{"compound": "monoclinic N6Na3NbTa2", "space_group": "C2/m, no. 12", "method": "r2SCAN shifted to the HSE06 gap", "static refractive index n(0)": 2.79, "ε∞": 7.80, "index of refraction n for 589 nm light": 3.13, "long-wavelength birefringence": 0.652, "birefringence at 589 nm": 0.901, "photon energy at which the direct absorption coefficient reaches 1 μm⁻¹ [eV]": 2.59}
{"compound": "orthorhombic CuMnO4Pd", "space_group": "Imma, no. 74", "method": "r2SCAN+U", "E_above_hull [meV per atom]": 100, "density [g/cm^3]": 6.25}
{"compound": "monoclinic Na3NpS6V2", "space_group": "C2/m, no. 12", "system": "237Np Mössbauer spectrum", "method": "r2SCAN", "Np isomer shift δ (vs. NpAl2) [mm/s]": -2}
{"compound": "C20H22B2N2O14", "space_group": "P-1", "method": "r2SCAN+rVV10", "cell volume per atom [A^3/atom]": 8.7}
{"compound": "monoclinic Ag4Ca2Sr3", "space_group": "C2/m, no. 12", "method": "r2SCAN", "cell volume per atom [A^3/atom]": 32.3}
{"compound": "orthorhombic Mg2MnN4V", "space_group": "Pmn21, no. 31", "method": "r2SCAN", "heat of formation [eV/atom]": -0.94}
{"compound": "rhombohedral Na4ScTe8Tm3", "space_group": "R-3m, no. 166", "method": "r2SCAN+rVV10", "shortest Sc–Te bond length [Å]": 2.97, "shortest Tm–Te bond length [Å]": 3.03, "shortest Na–Te bond length [Å]": 3.18}
{"compound": "EuBCO (Ba2Cu3EuO7)", "method": "r2SCAN", "heat of formation [eV/atom]": -1.93}
{"compound": "orthorhombic MnSi3V12", "space_group": "Pmmm, no. 47", "method": "r2SCAN", "net spin moment [μB/atom]": 0.06}
{"compound": "Na5NpO4", "space_group": "C2/m", "method": "r2SCAN", "shortest Np–O bond length [Å]": 2.17, "shortest Na–O bond length [Å]": 2.31}
{"compound": "GdTa3O9", "space_group": "P21/m", "method": "r2SCAN", "gadolinium electric field gradient (Vzz) [×10²¹ V/m²]": 11.5, "gadolinium electric field gradient (EFG) asymmetry parameter": 0.22, "Gd quadrupolar coupling magnitude [MHz]": 353, "highest ν_NQR(Gd) [MHz]": 178}
{"compound": "monoclinic MnNa2NiO4", "space_group": "P2/m, no. 10", "method": "r2SCAN+U", "μ_Ni [μ_B]": -1.66, "μ_Mn [μ_B]": 2.68}